Simulation summary

- B1 ScAs: HSE06 hybrid DFT density 4.87 g/cm³, energy above competing phases -411 meV/atom
- Na₂TaWO₆ in P4/mmm: r²SCAN+rVV10 width of the clear window above the lowest plasmon 2.19 eV, width of the hyperbolic range of photon energy 0.07 eV, chroma C* 17, lightness L* 23, redness a* 12, yellowness b* -12
- Ni₂PtGe in I4/mcm: DFT (PBE) volume 13.0 Å³ per atom
- alpha-Ga₂O₃: r2SCAN meta-GGA density 6.46 g/cm³, cohesive energy 4.91 eV/atom [observed: density = 6.44 g/cm³ (alpha); Ga2O3 (C2/m): cohesive energy = 4.94 eV per atom (heats of formation)]
- TlBiSe₂ in R-3m: derived from perturbation theory for the dielectric response (r²SCAN) largest principal refractive index 4.12, mean Born charge of Bi 5.90 e
- LaTe₂O₅Cl in P-1: r²SCAN+rVV10 energy above competing phases -10 meV/atom
- CaInAl in P63mc: r2SCAN meta-GGA share of sunlight that a flat surface absorbs 42 %, plasmonic quality −ε1/ε2 at 300 nm 1.09, reflectance at 300 nm 66 %, transmittance of daylight through a film 10 nm thick 12 %, contrast of the reflectance between polarisations at 300 nm 13 points
- Li₂Mg₄S₅ in P-3m1: r2SCAN meta-GGA net magnetic moment 0.00 μB per atom
- PdPtBe in P4/mmm, element: Pd: r²SCAN, with a core hole mean Pd 3d5/2 binding energy with a core hole 335.93 eV, range of the Pd 3d5/2 binding energies over the sites 1.43 eV
- TiS in P6₃/mmc: r²SCAN+rVV10 share of sunlight that a flat surface absorbs 41 %, plasmonic quality −ε1/ε2 at 633 nm 0.20, reflectance at 633 nm 56 %
- InPS₄ in I-4, gap: HSE06: the Bethe-Salpeter equation (on r²SCAN's bands, from HSE06's gap) photon energy of the first bright exciton (counted from HSE06's gap) 3.35 eV
- Ba₂Sc₂O₅ in Pbam: r2SCAN meta-GGA net magnetic moment 0.00 μB per atom